Calculated properties

| compound | space group | theory | remark | result |
|---|---|---|---|---|
| 6H-perovskite ZnBa₃Sb₂O₉ | - | the study of doping limits (r2SCAN, against HSE06's band edges) | - | n-type Fermi-level pinning position below the conduction band edge 0.37 eV; p-type pinning energy relative to the VBM 1.43 eV |
| cubic TaTi₇N₈ (100) surface | No. 225 | r²SCAN | on the Ti3TaN4 side of (100), with the saddle 0.36 eV below the gas | r2SCAN H₂O(g) dissociative chemisorption barrier 0.00 eV |